Computed values

We ran RPBE//rev-vdW-DF2 on CH3NC adsorbed on Rh(111) (remark: the same calculation in rev-vdW-DF2 missed its lab check) and found that its formation energy (against CH4(g), NH3(g) and H2(g)) is 2.98 eV.
When Al(N(CH3)2)2 adsorbed on Al-terminated Al3Ti(110) is calculated with rev-vdW-DF2 (remark: this method missed its lab check), the formation energy (against Al(s), CH4(g), NH3(g) and H2(g)) is 1.10 eV.
We ran DFT (r2SCAN) on N_O in a-InGaZnO4 (E_F = E_CBM, chemical potentials from ½N2 and ½O2, O site with bonds of 1.85 Å to Ga, 2.05 Å to Zn, and 2.16 and 2.55 Å to In before substitution) (remark: a learned potential made the glass; not checked against measurements, and a related check on crystals missed; one site in one model) and found that its formation energy (charge +1) is 5.40 eV and its formation energy (charge -1) is 4.08 eV.
We ran RPBE//rev-vdW-DF2 on Ti(N(CH3)2)Cp adsorbed on Si-terminated C49-TiSi2(021) (axes a < c < b) (remark: the same calculation in rev-vdW-DF2 missed its lab check; some starts fell apart, so it may be short-lived) and found that its formation energy (against Ti(s), CH4(g), NH3(g) and H2(g)) is 7.02 eV.
When oxygen interstitial (O_i) in amorphous In-Ga oxide with In:Ga = 1:1 (local structure when q = 0: peroxide unit, one O bound to Ga/In at 1.90/2.43 Å, the other to In/In at 2.12/2.14 Å, E_C − E_F = 0, energy referred to ½O2) is calculated with HSE06 (relaxed in HSE06) (remark: a learned potential made the glass; not checked against measurements, and a related check on crystals missed; one site in one model), the formation energy (charge 0) is 1.06 eV, the formation energy (charge -1) is 0.66 eV and the formation energy (charge -2) is -0.45 eV.
When BO adspecies on the Al termination of Al3Ta(110) is calculated with optB88-vdW//rev-vdW-DF2 (remark: the same calculation in rev-vdW-DF2 missed its lab check), the formation energy (against BH3(g), H2O(g) and H2(g)) is -1.78 eV.
We ran r²SCAN+rVV10//rev-vdW-DF2 on SiH2OC(CF3)(CHC(CF3)(O))* on Ir(211) (remark: the same calculation in rev-vdW-DF2 missed its lab check; a pose with a barely broken bond is lower; some starts fell apart, so it may be short-lived) and found that its formation energy (against H2O(g), CH4(g), SiH4(g), HF(g) and H2(g)) is 5.91 eV.
When SiHBr adsorbed on Si-terminated TaSi2(10-12) is calculated with optB88-vdW//rev-vdW-DF2 (remark: the same calculation in rev-vdW-DF2 missed its lab check; the surface itself rearranges), the formation energy (against SiH4(g), HBr(g) and H2(g)) is -1.75 eV.
When the cyclo-CH(O)CH2CHCHCHCH adsorption structure on Ru(10-15) is calculated with r²SCAN+rVV10//rev-vdW-DF2 (remark: the same calculation in rev-vdW-DF2 missed its lab check), the formation energy (against H2O(g), CH4(g) and H2(g)) is 4.68 eV.
We ran rev-vdW-DF2 on adsorbed (CH3)3CN on silicon-terminated MoSi2(10-11) (hexagonal polymorph) (remark: this method missed its lab check) and found that its formation energy (against CH4(g), NH3(g) and H2(g)) is 1.69 eV.
We ran hybrid DFT (HSE06) on interstitial Cl in amorphous Ga2O3 (at a site where it rests at charge -1 as a chloride ion, with Cl bonded to Ga at 2.36 Å, Ga at 2.46 Å, Ga at 2.59 Å, Fermi level at the conduction band minimum, against ½Cl2) (remark: a learned potential made the glass; not checked against measurements; one site in one model) and found that its formation energy (charge -1) is -1.30 eV.
We ran DFT (r2SCAN) on amorphous gallium zinc oxide (5:1 Ga:Zn) with one O replaced by N (O site, originally CN = 3 with r(O–Ga) = 1.81, 1.87, 1.96 Å, E_C − E_F = 0, w.r.t. ½N2 and ½O2) (remark: a learned potential made the glass; not checked against measurements, and a related check on crystals missed; a single hole may be bound too weakly; one site in one model) and found that its formation energy (charge 0) is 4.67 eV.
When the CH3N(C)CH2/W(110) adsorption system is calculated with r²SCAN+rVV10//rev-vdW-DF2 (remark: the same calculation in rev-vdW-DF2 missed its lab check), the formation energy (against CH4(g), NH3(g) and H2(g)) is 2.28 eV.
When adsorbed SiCl3 on the Si-terminated (011) facet of IrSi (axes chosen so that b < a < c) is calculated with optB88-vdW//rev-vdW-DF2 (remark: the same calculation in rev-vdW-DF2 missed its lab check; some starts fell apart, so it may be short-lived), the formation energy (against HCl(g), SiH4(g) and H2(g)) is -3.97 eV.
When CNH2 adsorbed on Si-terminated NbSi2(10-12) is calculated with rev-vdW-DF2 (remark: this method missed its lab check; the surface itself rearranges), the formation energy (against CH4(g), NH3(g) and H2(g)) is 1.18 eV.
When BN adspecies on the Si termination of CoSi2(111) is calculated with rev-vdW-DF2 (remark: this method missed its lab check), the formation energy (against BH3(g), NH3(g) and H2(g)) is -0.44 eV.
We ran rev-vdW-DF2 on CH3NC on Co/Si-terminated CoSi(100) (remark: this method missed its lab check) and found that its formation energy (against CH4(g), NH3(g) and H2(g)) is 2.31 eV.
When Zn(Me-amd) adsorbed on Ni(111) (Me-amd: N,N'-dimethylacetamidinate) is calculated with r²SCAN+rVV10//rev-vdW-DF2 (remark: the same calculation in rev-vdW-DF2 missed its lab check; some starts fell apart, so it may be short-lived), the formation energy (against Zn(s), CH4(g), NH3(g) and H2(g)) is 3.70 eV.
We ran hybrid DFT (HSE06) on the N_O defect in a-In-Ga-Zn-O with a cation ratio of In:Ga:Zn = 4:1:1 (E_F = E_CBM, chemical potentials from ½N2 and ½O2, O site with bonds of 1.98 Å to Ga, 2.05 Å to Zn, and 2.11 and 2.21 Å to In before substitution) (remark: a learned potential made the glass; not checked against measurements, and a related check on crystals missed; one site in one model; may include the glass's own relaxation; includes a lasting rearrangement of the glass) and found that its formation energy (charge +1) is 5.06 eV.
When oxygen interstitial (O_i) in amorphous In-Zn oxide with In:Zn = 2:1 (at a site where it rests at charge 0 as a peroxide ion, with O bonded to In at 2.18 Å, In at 2.28 Å, In at 2.38 Å, In at 2.59 Å, and O bonded to In at 2.23 Å, In at 2.33 Å, In at 2.49 Å, Fermi level at the conduction band minimum, against ½O2) is calculated with HSE06 (relaxed in HSE06) (remark: a learned potential made the glass; not checked against measurements, and a related check on crystals missed; one site in one model), the formation energy (charge 0) is 1.06 eV and the formation energy (charge -2) is -0.32 eV.
When hfac adsorbed on Al-terminated θ-CuAl2(001) (hfac: hexafluoroacetylacetonate) is calculated with r²SCAN+rVV10//rev-vdW-DF2 (remark: the same calculation in rev-vdW-DF2 missed its lab check; the surface itself rearranges), the formation energy (against H2O(g), CH4(g), HF(g) and H2(g)) is 6.94 eV.
We ran r²SCAN+rVV10//rev-vdW-DF2 on Ni(CH2CHCH2) on a NiSi(010) surface terminated by both Ni and Si atoms (indexed with b < a < c) (remark: the same calculation in rev-vdW-DF2 missed its lab check) and found that its formation energy (against Ni(s), CH4(g) and H2(g)) is 1.24 eV.
When a single O2 molecule in an interstitial position in amorphous 1:2 In-Ga oxide (void-adjacent site where it sits as triplet O2 in charge state 0, neither O bonded to a metal, E_F at the CBM, relative to O2 gas) is calculated with DD-PBE0 (remark: a learned potential made the glass; not checked against measurements, and a related check on crystals missed; without dispersion; one site in one model; includes a lasting rearrangement of the glass), the formation energy (charge -2) is -0.54 eV.
We ran DD-PBE0 on F on O's site in amorphous In-Ga-Zn oxide (In:Ga:Zn = 2:1:2) (at an O site originally bonded to Ga at 1.82 Å, Ga at 1.85 Å, Zn at 1.98 Å, Fermi level at the conduction band minimum, against ½F2 and ½O2) (remark: a learned potential made the glass; not checked against measurements; one site in one model; includes a lasting rearrangement of the glass) and found that its formation energy (charge -1) is 0.60 eV.
We ran r²SCAN+rVV10//rev-vdW-DF2 on the AlH/Co(0001) adsorption system (remark: the same calculation in rev-vdW-DF2 missed its lab check) and found that its formation energy (against Al(s) and H2(g)) is -0.69 eV.
When an interstitial N2 molecule in 1:4:1 amorphous In-Ga-Zn oxide (ratio In:Ga:Zn) (void-adjacent site where it sits as molecular N2 in charge state 0, neither N bonded to a metal, E_F at the CBM, relative to N2 gas) is calculated with hybrid DFT (HSE06) (remark: a learned potential made the glass; not checked against measurements; without dispersion; one site in one model), the formation energy (charge 0) is 1.93 eV.
When the F_O defect in a-In-Ga-Zn-O with a cation ratio of In:Ga:Zn = 1:2:1 (mean over sites, Fermi level at the conduction band minimum, against ½F2 and ½O2) is calculated with DD-PBE0 (remark: a learned potential made the glass; not checked against measurements), the formation energy (charge +1) is -0.34 eV.
When the F_O defect in a-In-Ga-Zn-O with a cation ratio of In:Ga:Zn = 2:1:1 (O site whose first shell was Ga (1.86, 1.88 Å), Zn (2.10 Å) and In (2.14 Å), electron chemical potential at the CBM, atomic chemical potentials set by ½F2 and ½O2) is calculated with HISS (remark: a learned potential made the glass; not checked against measurements; one site in one model), the formation energy (charge +1) is 0.37 eV.
When an N vacancy close to the Si3N4/Al0.25Ga0.75N interface for the two polar orientations of Al0.25Ga0.75N (5.3 Å into amorphous Si3N4 from interface 2 (N face, (000-1), of Al0.25Ga0.75N), site bonded to 3 Si, E_F at the Al0.25Ga0.75N VBM, relative to N2 molecules) is calculated with DFT (r2SCAN) (remark: one site in one model; a lower state of another sort isn't counted; not checked against measurements), the formation energy (charge 0) is 3.03 eV.
We ran rev-vdW-DF2 on the CHCO/Mo(111) adsorption system (remark: this method missed its lab check) and found that its formation energy (against CH4(g), H2O(g) and H2(g)) is 1.02 eV.
We ran optB88-vdW//rev-vdW-DF2 on Mo/N-terminated β-Mo2N(001) with adsorbed MoO(NH2)Cl4 (remark: the same calculation in rev-vdW-DF2 missed its lab check; some starts fell apart, so it may be short-lived) and found that its formation energy (against Mo(s), HCl(g), NH3(g), H2O(g) and H2(g)) is -6.81 eV.
We ran r²SCAN+rVV10//rev-vdW-DF2 on CH3CH(CH3)NCHCHNC(CH)CH3 on Al/Co-terminated CoAl(110) (remark: the same calculation in rev-vdW-DF2 missed its lab check; the slab's lower magnetic state isn't used) and found that its formation energy (against CH4(g), NH3(g) and H2(g)) is 7.00 eV.